Within r2SCAN, ZrRu₂Si (Fm-3m) ([001] axis strained uniaxially by -1%) is found to have an energy relative to the unstrained cell of 1.744 meV/atom and a uniaxial stress, positive in tension of -3.685 GPa.